{"compound": "electron-induced loss of a singly charged chlorine cation from gas-phase NbO2Cl leaving neutral NbO2 and 2 free electrons", "method": "r2SCAN-D4//ωB97X-D3(BJ)", "remark": "not checked against measurements", "thermochemical onset at 0 K [eV]": 17.75}
{"compound": "electron-induced loss of a singly charged iodine cation from gas-phase InHI2 leaving neutral InHI and 2 free electrons", "method": "r2SCAN-D4//ωB97X-D3(BJ)", "remark": "not checked against measurements", "thermochemical onset at 0 K [eV]": 13.12}